Calculated properties

Compound; Space group; Case; Theory; Remark; Mg 2p binding energy shift with respect to the pristine bulk [eV]
MgO; Fm-3m; C on O's site, charge +4, atom: Mg with 5 O at 1.94 to 2.17 Å and 1 C at 2.14 Å, 2.1 Å from the defect; HSE06 ΔSCF on r²SCAN geometries; "such values missed their lab check, which had only other elements; the frozen core may make Mg's shifts 10 to 20% too large"; 1.84